Computed values

Formula, Space group, System, Functional, Remark, Result
HfSiO4, I41/amd, "vacancy of Si, net spin 1 μB at charge -3 and 0 μB at charge -4, in a metastable form at charge -3", HSE06, one charge is never the lowest (negative U); an unsure charge correction; such energies were too low in their lab check, "vertical luminescence energy for conduction-band electron capture, initial defect charge -3 3.27 eV; vertical defect-to-conduction-band transition energy, initial charge -4 5.72 eV; vertical emission energy for radiative capture of a hole by the defect in charge state -4 1.53 eV; vertical absorption energy for exciting a valence band electron to the defect at charge -3 3.97 eV"
NH₃ adsorbed on the Ru(0001) surface with 1.3 preadsorbed Cp ligands per nm², -, supercell area of 1.59 nm², rev-vdW-DF2, -, "shortest interfacial N–Ru bond, adsorbate N to surface Ru 2.20 Å; r(N–H) within the adsorbate 1.02 Å"
CH₂CHCCHCHCHC* → CHCHCCHCHCHC* + H* on Rh(111), -, -, optB88-vdW//rev-vdW-DF2, the same calculation in rev-vdW-DF2 missed its lab check, activation energy (Ea) relative to the adsorbed reactant state 0.52 eV
WOCl₄ on unpassivated RuAl(110), -, molecularly adsorbed at 1.00 per nm², r2SCAN+rVV10, "at best metastable, as a reacted form is lower in r2SCAN+rVV10", adsorbate net charge from Bader analysis -1.48 e; work function shift upon adsorption 0.59 eV